Q: What does r²SCAN give for the (021) surface of K3Zr(SO4)F5·H2O in P21/c (ending in K over H, from the bulk band edges)?
A: The electron affinity is 0.93 eV.

Task: estimate the HSE result for O_i in orthorhombic BaTiO3 (BTO) in C2221, #20 (remark: further charges may be stable).
Answer: transition level above valence band (0/-2) 2.39 eV and transition level below conduction band (0/-2) 1.21 eV